First-principles data

PBEsol+SOC predicts that Li2IrI2Br4 in C2/m (remark: doubtful: it includes the strain energy of another functional's geometry) has an E_mix (ref. Li2IrBr6 and Li2IrI6, both P-31m) of -1.685 meV atom⁻¹.